Calculated properties

r2SCAN meta-GGA gives an In atom (bonded to 5 O; to 6 O without the defect; 2.46 Å from the defect) at an O vacancy holding one H (charge -1; as H on metal; the missing O was bonded to 2 In, 1 Ga and 1 Zn; nearest metals Zn at 1.8 Å, In at 1.8 Å, Zn at 2.5 Å, In at 2.7 Å and In at 3.5 Å) in In-Ga-Zn oxide (amorphous, 4:1:1 metal atomic ratio) (remark: such values missed their lab check, which had only other elements; a learned potential made the glass; it may ionize in a larger cell; metals trap two of the electrons, and in HSE06 such forms are almost never as stable as charge +1) a quadrupole coupling C_Q of ¹¹⁵In of 308 MHz and a field-gradient asymmetry η of 0.29. r2SCAN meta-GGA predicts that an In atom (bonded to 5 O; 3.69 Å from the defect) at an O vacancy holding one H (charge -1; as H on metal; the missing O was bonded to 1 In, 1 Ga and 1 Zn; nearest metals Ga at 1.4 Å, In at 1.7 Å, Zn at 2.2 Å, Zn at 3.3 Å and In at 3.5 Å) in amorphous form of InGaZnO4 (remark: such values missed their lab check, which had only other elements; a learned potential made the glass; metals trap two of the electrons, and in HSE06 such forms are almost never as stable as charge +1) has a quadrupole coupling C_Q of ¹¹⁵In of 271 MHz and a field-gradient asymmetry η of 0.34. LAK on r²SCAN geometries gives an In atom (bonded to 6 O at 2.11 to 2.31 Å) (the 2nd highest in coupling of 3 such) in amorphous form of In2O3 (quenched structure 3, no defects) (remark: such values missed their lab check, which had only other elements; a learned potential made the glass; the sign means little, as η is near 1) a quadrupole coupling C_Q of ¹¹⁵In of 193 MHz. LAK on r²SCAN geometries gives an In atom (bonded to 6 O; 3.53 Å from the defect) (the lower in coupling of 2 such) at interstitial H (charge -1; as H on metal; nearest metals Ga at 1.6 Å, In at 1.8 Å, Ga at 3.3 Å, In at 3.3 Å and In at 3.5 Å) in a-In-Ga-O (cation ratio In:Ga = 1:1) (remark: such values missed their lab check, which had only other elements; a learned potential made the glass; usually not the lowest form at this charge; includes a lasting rearrangement of the glass) a quadrupole coupling C_Q of ¹¹⁵In of -316 MHz. LAK on r²SCAN geometries predicts that an In atom (bonded to 6 O; 3.76 Å from the defect) at an O vacancy holding two H (charge +2; as one H on metal and a hydroxyl; the missing O was bonded to 3 In; nearest metals In at 1.8 Å, In at 2.2 Å, In at 2.3 Å, In at 3.7 Å and In at 3.7 Å) in a-In-Ga-O (cation ratio In:Ga = 3:1) (remark: such values missed their lab check, which had only other elements; a learned potential made the glass) has a quadrupole coupling C_Q of ¹¹⁵In of 187 MHz. HSE06 on r²SCAN geometries predicts that an In atom (bonded to 6 O; 2.32 Å from the defect) at an O vacancy (charge +2; the missing O was bonded to 1 In and 3 Ga; nearest metals Ga at 2.2 Å, In at 2.3 Å, Ga at 2.5 Å, Ga at 2.6 Å and Ga at 3.0 Å) in In-Ga-Zn oxide (amorphous, 1:3:2 metal atomic ratio) (remark: such values missed their lab check, which had only other elements; a learned potential made the glass) has a quadrupole coupling C_Q of ¹¹⁵In of -82 MHz. r²SCAN with semicore states gives an In atom (bonded to 5 O at 2.01 to 2.23 Å) in In-Ga-Zn oxide (amorphous, 10:1:1 metal atomic ratio) (quenched structure 3, no defects) (remark: such values missed their lab check, which had only other elements; a learned potential made the glass; the sign means little, as η is near 1) a quadrupole coupling C_Q of ¹¹⁵In of -168 MHz. LAK on r²SCAN geometries predicts that an In atom (bonded to 5 O at 2.07 to 2.18 Å) in a-In-Zn-O (cation ratio In:Zn = 1:1) (quenched structure 1, no defects) (remark: such values missed their lab check, which had only other elements; a learned potential made the glass) has a quadrupole coupling C_Q of ¹¹⁵In of 88 MHz. HSE06 on r²SCAN geometries gives an In atom (with a share of the trapped electrons; neighbours O at 2.09, 2.25, 2.35, 2.40, 2.42 and 2.46 Å; nearest metal In at 2.90 Å; 6.41 Å from the defect) at interstitial H (charge -1; as a hydroxyl; nearest metals Ga at 2.3 Å, In at 2.6 Å, Ga at 2.7 Å, In at 3.0 Å and Ga at 3.5 Å) in a-In-Ga-O (cation ratio In:Ga = 2:1) (remark: such values missed their lab check, which had only other elements; a learned potential made the glass; it may ionize in a larger cell; metals trap two of the electrons, and in HSE06 such forms are almost never as stable as charge +1; includes a lasting rearrangement of the glass) a quadrupole coupling C_Q of ¹¹⁵In of -294 MHz and a field-gradient asymmetry η of 0.58. HSE06 on r²SCAN geometries predicts that an In atom (bonded to 5 O; to 6 O without the defect; 2.33 Å from the defect) at an O vacancy (charge 0; the missing O was bonded to 4 In; nearest metals In at 2.0 Å, In at 2.1 Å, In at 2.3 Å, In at 2.4 Å and In at 3.5 Å) in a-In-Zn-O (cation ratio In:Zn = 5:1) (remark: such values missed their lab check, which had only other elements; a learned potential made the glass; it may ionize in a larger cell) has a quadrupole coupling C_Q of ¹¹⁵In of 221 MHz. LAK on r²SCAN geometries predicts that an In atom (neighbours O at 2.00, 2.03, 2.08 and 2.19 Å; nearest metal Zn at 2.82 Å; 2.39 Å from the defect) at an O vacancy (charge +2; the missing O was bonded to 4 In; nearest metals In at 2.4 Å, In at 2.4 Å, In at 2.5 Å, In at 2.7 Å and Zn at 3.0 Å) in amorphous In-Zn oxide (In:Zn = 1:2) (remark: such values missed their lab check, which had only other elements; a learned potential made the glass; the structure isn't a minimum in HSE06) has a quadrupole coupling C_Q of ¹¹⁵In of 346 MHz and a field-gradient asymmetry η of 0.46. r2SCAN meta-GGA gives an In atom (bonded to 5 O and 1 H; to 6 O without the defect; 2.30 Å from the defect) at an O vacancy holding one H (charge +1; as H on metal; the missing O was bonded to 2 In, 1 Ga and 1 Zn; nearest metals Ga at 2.0 Å, In at 2.3 Å, In at 2.5 Å, Zn at 2.5 Å and In at 3.4 Å) in In-Ga-Zn oxide (amorphous, 5:1:3 metal atomic ratio) (remark: such values missed their lab check, which had only other elements; a learned potential made the glass; the sign means little, as η is near 1) a quadrupole coupling C_Q of ¹¹⁵In of -201 MHz and a field-gradient asymmetry η of 0.90. LAK on r²SCAN geometries gives an In atom (bonded to 5 O; 2.84 Å from the defect) at an O vacancy holding one H (charge -1; as H on metal; the missing O was bonded to 2 In and 2 Zn; nearest metals In at 1.3 Å, In at 1.7 Å, In at 2.8 Å, Zn at 3.8 Å and Ga at 3.8 Å) in In-Ga-Zn oxide (amorphous, 3:1:2 metal atomic ratio) (remark: such values missed their lab check, which had only other elements; a learned potential made the glass; metals trap two of the electrons, and in HSE06 such forms are almost never as stable as charge +1) a quadrupole coupling C_Q of ¹¹⁵In of 431 MHz. LAK on r²SCAN geometries gives an In atom (bonded to 5 O; 3.36 Å from the defect) at interstitial H (charge +1; as a hydroxyl; nearest metals Ga at 2.3 Å, In at 2.4 Å, Ga at 2.5 Å, Ga at 2.8 Å and In at 3.0 Å) in In-Ga-Zn oxide (amorphous, 2:1:1 metal atomic ratio) (remark: such values missed their lab check, which had only other elements; a learned potential made the glass) a quadrupole coupling C_Q of ¹¹⁵In of 219 MHz. LAK on r²SCAN geometries predicts that an In atom (with a share of the trapped electrons; neighbours O at 2.04, 2.11, 2.18 and 2.35 Å; nearest metal In at 2.94 Å; 2.14 Å from the defect) at an O vacancy (charge 0; the missing O was bonded to 4 In; nearest metals In at 1.9 Å, In at 2.1 Å, In at 2.2 Å, Ga at 3.3 Å and In at 3.6 Å) in a-In-Ga-O (cation ratio In:Ga = 1:2) (remark: such values missed their lab check, which had only other elements; a learned potential made the glass) has a quadrupole coupling C_Q of ¹¹⁵In of -293 MHz and a field-gradient asymmetry η of 0.50. LAK on r²SCAN geometries predicts that an In atom (bonded to 4 O; to 5 O without the defect; 3.72 Å from the defect) at interstitial H (charge -1; as H on metal; nearest metals Ga at 1.7 Å, Ga at 1.8 Å, In at 2.7 Å, Zn at 3.0 Å and Ga at 3.3 Å) in In-Ga-Zn oxide (amorphous, 2:1:2 metal atomic ratio) (remark: such values missed their lab check, which had only other elements; a learned potential made the glass; usually not the lowest form at this charge) has a quadrupole coupling C_Q of ¹¹⁵In of -187 MHz. r2SCAN meta-GGA predicts that an In atom (bonded to 6 O at 2.17 to 2.30 Å) in In-Ga-Zn oxide (amorphous, 3:1:1 metal atomic ratio) (quenched structure 2, no defects) (remark: such values missed their lab check, which had only other elements; a learned potential made the glass; the sign means little, as η is near 1) has a quadrupole coupling C_Q of ¹¹⁵In of 105 MHz and a field-gradient asymmetry η of 0.92. LAK on r²SCAN geometries gives an In atom (bonded to 6 O at 2.04 to 2.26 Å) in In-Ga-Zn oxide (amorphous, 1:1:2 metal atomic ratio) (quenched structure 1, no defects) (remark: such values missed their lab check, which had only other elements; a learned potential made the glass) a quadrupole coupling C_Q of ¹¹⁵In of -157 MHz. LAK on r²SCAN geometries gives an In atom (with a share of the trapped electrons; neighbours O at 2.13, 2.14, 2.14 and 2.32 Å; nearest metal Ga at 2.61 Å; 4.18 Å from the defect) at interstitial H (charge -1; as a hydroxyl; nearest metals Zn at 2.3 Å, Ga at 2.3 Å, Zn at 2.6 Å, Zn at 2.7 Å and In at 2.7 Å) in In-Ga-Zn oxide (amorphous, 4:2:3 metal atomic ratio) (remark: such values missed their lab check, which had only other elements; a learned potential made the glass; metals trap two of the electrons, and in HSE06 such forms are almost never as stable as charge +1) a quadrupole coupling C_Q of ¹¹⁵In of -273 MHz and a field-gradient asymmetry η of 0.25. r2SCAN meta-GGA gives an In atom (bonded to 5 O; to 6 O without the defect; 2.51 Å from the defect) (the higher in coupling of 2 such) at an O vacancy (charge +2; the missing O was bonded to 3 In and 2 Zn; nearest metals In at 2.5 Å, In at 2.5 Å, Zn at 2.5 Å, In at 2.6 Å and Zn at 2.7 Å) in a-In-Zn-O (cation ratio In:Zn = 1:5) (remark: such values missed their lab check, which had only other elements; a learned potential made the glass) a quadrupole coupling C_Q of ¹¹⁵In of 181 MHz and a field-gradient asymmetry η of 0.17. LAK on r²SCAN geometries gives an In atom (bonded to 5 O; 3.84 Å from the defect) at an O vacancy (charge +2; the missing O was bonded to 1 In and 3 Zn; nearest metals Zn at 1.8 Å, Zn at 2.4 Å, Zn at 2.5 Å, Zn at 2.9 Å and In at 3.2 Å) in In-Ga-Zn oxide (amorphous, 5:1:6 metal atomic ratio) (remark: such values missed their lab check, which had only other elements; a learned potential made the glass) a quadrupole coupling C_Q of ¹¹⁵In of 261 MHz. LAK on r²SCAN geometries gives an In atom (bonded to 6 O at 2.09 to 2.39 Å) in amorphous In-Ga-Zn oxide (In:Ga:Zn = 2:2:1) (defect-free, quenched sample 6) (remark: such values missed their lab check, which had only other elements; a learned potential made the glass) a quadrupole coupling C_Q of ¹¹⁵In of 223 MHz. r2SCAN meta-GGA gives an In atom (bonded to 6 O at 2.17 to 2.24 Å) in In-Ga-Zn oxide (amorphous, 1:3:6 metal atomic ratio) (quenched structure 1, no defects) (remark: such values missed their lab check, which had only other elements; a learned potential made the glass) a quadrupole coupling C_Q of ¹¹⁵In of 79 MHz and a field-gradient asymmetry η of 0.32.